DFT results

Task: estimate the r2SCAN meta-GGA result for H impurity at a Σ19 [1-10](331) symmetric tilt GB in fcc Cu (most energetically favourable interstice, solute density of one atom per 1.11 nm²) (remark: this method missed its lab check).
Answer: E_seg relative to an interstitial site in bulk Cu (negative if bound) -0.26 eV